{"formula": "monoclinic CdS3Zn2", "sg": "No. 9", "case": "P = 2 GPa", "xc": "PET-OMat-S (machine-learned potential)", "volume [Å³ per atom]": 21.4}